DFT results

PBEsol run on rhombohedral Hg₃Cd₂Se₅ (R3m) finished: mean atomic volume = 28.7 Å³/atom
GFN1-xTB (tight binding) run on Mo3SSe5 (Cm) (remark: doubtful: it relaxed to a cell whose proportions differ from the given one's by over 8%) finished: mean atomic volume = 19.7 Å³/atom